Computed values

When the (10-10) Rh5W surface (No. 189) (12.2-Å-thick slab) is calculated with r2SCAN+D3(BJ)-ATM+SOC, the vacuum work function is 4.4 eV.
We ran DFT-PBEsol on the (100) Ni5Ru4V4 surface (No. 87) (13.8-Å-thick slab) and found that its vacuum work function is 4.3 eV.
We ran DFT-PBEsol on the (100) Co3FeSc4 surface (No. 139) (6.5-Å-thick slab) and found that its vacuum work function is 4.0 eV.
We ran DFT-PBEsol on the (10-10) Ag6CaSr2 surface (No. 191) (21.2-Å-thick slab) and found that its vacuum work function is 3.4 eV.
When a (110) film of Ta3MnRu2 (about 9 Å thick, with V for the outermost Mn) is calculated with DFT-PBEsol, the vacuum work function is 4.7 eV.
When the (11-20) Cu3NiCo surface (No. 160) (6.2-Å-thick slab) is calculated with r2SCAN+rVV10, the vacuum work function is 4.5 eV.
We ran optB88-vdW on the (100) BiAu2Y2 surface (No. 127) (11.8-Å-thick slab) and found that its vacuum work function is 4.0 eV.
When the (010) surface of HfPd8Al2 (Immm) (10.3 Å film) is calculated with HISS, the vacuum work function is 4.5 eV.
When the (10-10) surface of TaWCo4 (P63mc) (4.0 Å film) is calculated with DFT-r2SCAN, the vacuum work function is 4.3 eV.
When the (001) Zn3Ni4Mn2 surface (No. 12) (7.4-Å-thick slab) is calculated with HISS (remark: doubtful), the vacuum work function is 4.1 eV.
We ran DFT (LDA) on the (010) Ga5Ge surface (No. 65) (11.9-Å-thick slab) and found that its vacuum work function is 4.5 eV.
We ran DFT-PBEsol on a Bi-for-Se substitution (Bi_Se) in a sheet of GaSe (on 1 of 18 sublattice sites) (remark: doubtful) and found that its vacuum work function is 5.4 eV.
When the (010) SnAu3La3Mg2 surface (No. 38) (19.6-Å-thick slab) is calculated with BEEF-vdW, the vacuum work function is 3.3 eV.
We ran DFT-HSE06 on the (10-10) surface of Mg6Ir2Ag (P-3m1) (7.9 Å film) and found that its vacuum work function is 3.8 eV.
When the (100) PtTa4 surface (No. 87) (7.1-Å-thick slab) is calculated with DFT-PBEsol, the vacuum work function is 3.8 eV.
When the (10-10) Al2Zr6P surface (No. 189) (6.5-Å-thick slab) is calculated with DFT (LDA), the vacuum work function is 3.9 eV.
We ran DFT (LDA) on the (110) Zn2ZrMg surface (No. 123) (8.7-Å-thick slab) and found that its vacuum work function is 3.5 eV.
We ran DFT-HSE06 on the (100) Pt2IrLa3 surface (No. 12) (13.7-Å-thick slab) and found that its vacuum work function is 3.1 eV.
We ran DFT-r2SCAN on the (010) SnAg2Pd3 surface (No. 65) (18.4-Å-thick slab) and found that its vacuum work function is 4.4 eV.
We ran DFT-r2SCAN on a slab cut parallel to the (101) plane of GaPt3 (thickness of about 9 Å, with substitution of the outermost Pt by Co) and found that its vacuum work function is 4.8 eV.
When a slab cut parallel to the (110) plane of PtRuP (thickness of about 8 Å, with substitution of the outermost Pt by Au) is calculated with DFT-PBEsol, the vacuum work function is 4.8 eV.
When the (110) AgCoY2 surface (No. 123) (9.5-Å-thick slab) is calculated with DFT-PBEsol, the vacuum work function is 3.3 eV.
We ran DFT-PBEsol on a P-for-Se substitution (P_Se) in a sheet of TeSe2 (on 1 of 24 sublattice sites) and found that its vacuum work function is 5.4 eV.
We ran HISS on the (010) Sn2Pd4Ca3 surface (No. 12) (4.5-Å-thick slab) and found that its vacuum work function is 2.7 eV.
When the (110) AgMg3Ba4 surface (No. 123) (14.8-Å-thick slab) is calculated with HISS, the vacuum work function is 2.5 eV.
We ran DFT-HSE06 on the (100) Nb5Ti surface (No. 65) (4.6-Å-thick slab) and found that its vacuum work function is 4.4 eV.
When the (100) Zn6Cu2Mn surface (No. 12) (10.5-Å-thick slab) is calculated with r2SCAN+rVV10 (remark: not the ground state), the vacuum work function is 4.1 eV.
When the (0001) surface of Mg3Zr4 (P63/m) (7.5 Å film) is calculated with DFT-PBEsol, the vacuum work function is 4.0 eV.
When the (11-20) Sn4AuNi2 surface (No. 166) (10.5-Å-thick slab) is calculated with BEEF-vdW, the vacuum work function is 4.6 eV.
We ran HISS+SOC on the (11-20) VTa2C2 surface (No. 166) (7.7-Å-thick slab) and found that its vacuum work function is 3.4 eV.
When the (110) InPd4Y5 surface (No. 123) (9.9-Å-thick slab) is calculated with HSE12s, the vacuum work function is 3.2 eV.
We ran DFT-PBEsol on the (110) MoV2Nb8 surface (No. 12) (8.7-Å-thick slab) and found that its vacuum work function is 4.0 eV.